DFT results

- In2CoAu3Sn3 (P3m1), using the In2AgAu3Sn3 cell parameters: DFT (PBEsol) (remark: doubtful) spin polarization near E_F -58.99 %
- ZrVS2Se2 (P-3m1): rev-vdW-DF2 spin polarization near E_F 52.25 %, maximum local spin moment 1.093 μB
- CoNi5Cu4 (P4/mmm): DFT-LDA (remark: doubtful) spin polarization near E_F -31.06 %
- Y2V2O7 (Fd-3m), pressure: 6 GPa: DFT (PBEsol) spin polarization near E_F 97.38 %, maximum local spin moment 0.998 μB
- Mn2NiMoO6 (R3), pressure: 4 GPa: DFT (r2SCAN) (remark: doubtful: the average over energy may be far from the value at the Fermi level itself, and can even change the other way) spin polarization near E_F -94.77 %
- IrCo5Pt2 (Amm2): DFT (r2SCAN) spin polarization near E_F -34.73 %, maximum local spin moment 2.104 μB
- Ba2LuRuO6 (P4/mmm): vdW-DF2 (remark: doubtful) spin polarization near E_F 48.86 %
- NbNiCo2 (P4/mmm): DFT (PBEsol) (remark: doubtful) spin polarization near E_F -52.31 %
- CsTiS2 (R3m): DFT (r2SCAN) spin polarization near E_F 96.02 %, arithmetic mean of the Voigt and Reuss shear moduli 31.34 GPa, VRH-averaged elastic modulus E 76.67 GPa, single-crystal elastic constant C11 77.51 GPa, single-crystal elastic constant C12 11.68 GPa, single-crystal elastic constant C13 34.00 GPa
- RhPt5Ni4 (P4/mmm): HISS spin polarization near E_F -29.20 %, maximum local spin moment 1.504 μB
- Ta2WVTe8 (P3m1), (0001) biaxial strain, ε = +1.6%: rev-vdW-DF2 spin polarization near E_F -5.54 %, maximum local spin moment 0.924 μB, ⟨σ_∥⟩ (tension positive) 2.005 GPa
- VHfSe3Te (Pm): r²SCAN+D3(BJ) (remark: doubtful) spin polarization near E_F 63.05 %